Computed values

formula; symmetry; functional; smallest vertical gap relative to the band gap E_g, both from DD-r2SCANH [eV]
CuIn3P2S2; P-4m2, tetragonal; DD-r2SCANH with spin-orbit coupling; 0.00
Ca2NI; P63/mmc, hexagonal; DD-r2SCANH with spin-orbit coupling; 0.22
Cd2Ge2As3P; C2; DD-r2SCANH with spin-orbit coupling; 0.00
SrMg2O3; P-3m1, trigonal; DD-r2SCANH with spin-orbit coupling; 0.41